Simulation summary

With PBEsol ΔSCF on r2SCAN geometries, we obtain for B on Mg's site next to Na on Mg's site in MgO (Fm-3m) (charge 0, atom: Na with 6 O at 2.15 to 2.24 Å and 1 B at 2.44 Å, part of the defect) (remark: such values missed their lab check, which had only other elements) a Na 1s core-level binding energy shift relative to substitutional Na on the Mg site in charge state -1 of 0.84 eV.